First-principles data

DFT (r2SCAN) run on Cu₃Rh₁₃ (space group Amm2) finished: G = 120 GPa, Young's modulus E = 311 GPa
DFT (r2SCAN) run on TiW₃ (space group Fm3̄m) finished: volumetric mass density = 15.77 g/cm3, formation energy with respect to competing phases = 35 meV atom⁻¹, cohesive energy (E_coh) = 7.19 eV per atom, DOS at EF = 0.78 per eV per atom
DFT (r2SCAN) run on trigonal Bi₂Mg₃(0001) surface finished: E_vac − E_VBM = 4.0 eV
DFT (r2SCAN) run on CoMgSi₂ (space group Cmcm) finished: theoretical E_gap = 0.0 eV
DFT (r2SCAN) run on Ca₂₄O₃₂SnTi₃(210) surface (space group Pm3̄m) finished: E_surf = 1.2 J/m^2
r2SCAN+rVV10 run on K₄Se₄Si (space group P4₂/nmc) finished: volumetric mass density = 2.95 g/cm3, formation energy with respect to competing phases = 20 meV atom⁻¹, cohesive energy (E_coh) = 3.40 eV per atom
DFT (r2SCAN) run on BaMg₂S₃ (space group Immm) finished: ΔHf = -1.9 eV per atom
B3LYP run on Ga₂₄In₇O₄₈Y (space group Cm) finished: magnetic moment per atom = 0.0 μB per atom
r2SCAN+rVV10 run on HLuS₂(010) surface (space group Cmc2₁) finished: E_surf = 0.1 J/m^2
r2SCANh run on Ge₈O₄₇STe₈Zn₈ (space group P1) finished: theoretical E_gap = 2.6 eV
DD-RSH-CAM with spin-orbit coupling run on ordered Cd₀.₂₅Zn₀.₇₅S (space group P4̄3m) finished: offset of the lowest direct gap above the band gap calculated with DD-RSH-CAM = 0.00 eV
DFT (r2SCAN) run on AlZn₃Zr₂(0001) surface (space group R3̄m) (remark: on the Zr side of (0001), with the saddle 0.17 eV below the gas) finished: NH₃ dissociation barrier starting from the gas-phase molecule at the r2SCAN level = 0.00 eV
r2SCAN+rVV10 run on CsRu2S2 (space group I4/mmm) finished: G = 47 GPa, Young's modulus E = 116 GPa
the study of a defect (r2SCAN, against HSE06's band edges) run on Cd₂P₄SiSn (space group I4̄), Bi substituting for Sn (BiSn) finished: defect formation enthalpy at mid-gap EF under the growth conditions most favourable to the defect = 1.51 eV, E_form (lowest-energy defect site, midgap EF, growth conditions favouring the defect) = 1.51 eV
rev-vdW-DF2 run on beta-In₂Se₃ (space group R3̄m) finished: volumetric mass density = 6.08 g/cm3, formation energy with respect to competing phases = 7 meV atom⁻¹ [experimental value: In2Se3 (hexagonal): density = 5.8 g/cm³ (298 K)]
hybrid DFT (HSE06) run on NaO₂Sm (space group I4₁/amd) (remark: 4f levels left out) finished: theoretical E_gap = 5.2 eV